With LDA, we obtain for the TiN electrode on 1.8-nm-thick HfO2 and 0.9-nm-thick SiO2 with 1 Al and 2 Zr atoms in the capping plane plus 3 oxygen-plane and 4 contact-plane vacancies a Vth of 0.381 V, a base-10 logarithm of the gate leakage current density of -5.51 A/cm², a channel sheet density N_s of 3.94 10¹²/cm², a Φ_m,eff of 4.60 eV and an interfacial work of separation of 10.1 J/m².

Calculations on gallium-doped germanium grown at 420 °C with a dopant concentration of 10^20.29 cm⁻³ with r²SCAN yield a log₁₀(p/cm⁻³) of 20.29.